First-principles data

GeSb2Te4 (R-3m) was studied in DFT-r2SCAN, where its electronic DOS in a window of about ±0.4 eV centered on the Fermi energy equals 0.420 states/eV per atom.